{"compound": "hydrogen-terminated silicon (111) with one Si-H bond per top-layer atom", "system": "etch step (*Si)SiHF2 + H2O(g) → *SiH + SiHF2(OH)(g) (H2O breaking the last Si-Si back bond), computational cell spanning 1.15 nm² in the surface plane", "method": "HSE06-D3(BJ)//r²SCAN+rVV10 with a ωB97M-V cluster correction", "remark": "r2SCAN+rVV10 missed its lab check on barriers", "energy barrier from the adsorbed reactants to the transition state [eV]": 1.37, "transition-state energy relative to the separated reactants [eV]": 1.17, "backward activation energy Ea,b (adsorbed products as reference) [eV]": 2.37, "max(E_later − E_earlier) over all pairs of states on the reaction pathway, desorption included [eV]": 1.37}
{"compound": "amorphous multicomponent oxide with In, Ga and Zn cations in a mole ratio of 1:1:2", "system": "O atom (of a hydroxyl; neighbours Zn at 2.13 Å (which has 4 O), In at 2.17 Å (5 O), In at 2.39 Å (5 O); H at 1.018 Å; 1.02 Å from the defect) at interstitial H (charge +1; as a hydroxyl; nearest metals In at 2.5 Å, Zn at 2.5 Å, In at 2.7 Å, In at 2.7 Å and Zn at 2.7 Å)", "method": "r²SCAN with a full core hole", "remark": "such values missed their lab check; a learned potential made the glass", "O K-edge absorption onset shift relative to the same atom without the defect [eV]": 1.83, "O K-edge XAS centroid shift vs. the same atom in the defect-free structure [eV]": 0.80}
{"compound": "amorphous multicomponent oxide with In, Ga and Zn cations in a mole ratio of 3:1:1", "system": "O atom (bonded to 3 In and 1 Ga; 3.85 Å from the defect) at an O vacancy holding two H (charge 0; as two H on metals; the missing O was bonded to 2 In and 2 Zn; nearest metals Zn at 1.9 Å, In at 2.2 Å, Zn at 2.5 Å, In at 2.5 Å and Zn at 3.0 Å)", "method": "LAK on r²SCAN geometries", "remark": "such values missed their lab check; a learned potential made the glass", "C_Q (e²qQ/h) of ¹⁷O [MHz]": 3.12}
{"compound": "non-crystalline InGaZnO4", "system": "O atom (bonded to 1 In, 2 Ga and 1 Zn at 1.86 to 2.17 Å), no defects, quench #8", "method": "LAK on r²SCAN geometries", "remark": "such values missed their lab check; a learned potential made the glass", "C_Q (e²qQ/h) of ¹⁷O [MHz]": 2.53}
{"compound": "L12 Al3Lu", "method": "PBEsol + Boltzmann transport", "remark": "the same calculation in r2SCAN missed its lab check", "carrier mean free path of the electrons at 295 K, as the ρλ product over the electron-phonon resistivity [nm]": 17.1, "λe (current-weighted, T = 295 K) [nm]": 18.6}
{"compound": "hydroxylated (101) face of α-cristobalite SiO2 with 4.9 OH nm⁻² present as single silanols", "system": "band of the Hf-O stretch of OH bonded to Hf (one mode per cell) at the reacting site before the step Hf-O-H* + SiH3(NiPr2) → Hf-O-SiH3* + HNiPr2 (earlier: HfCl4 binds at O-H and loses Cl as HCl, then H2O replaces the grafted group's Cl with OH, releasing HCl (three times)), cell covering 1.6 square nanometres", "method": "rev-vdW-DF2", "bond length averaged over the stretching bonds [Å]": 1.925}
{"compound": "dissociative attachment of a free electron to TaO2F (gas phase, products TaOF⁻ and O)", "method": "ωB97M-V//ωB97X-D3(BJ)", "remark": "not checked against measurements", "thermodynamic threshold energy at 0 K [eV]": 4.99}
{"compound": "H_i in a-In-Ga-Zn-O (In:Ga:Zn = 2:1:2)", "system": "charge +1, hydroxyl O bonded to In at 2.08 and 2.15 Å, next O at 1.74 Å from H", "method": "r2SCAN meta-GGA", "remark": "a learned potential made the glass; this method's wavenumbers just missed their lab check", "harmonic vibrational frequency of the O-H stretch [1/cm]": 3320, "r(O–H) [Å]": 0.985, "H Bader charge [e]": 0.61}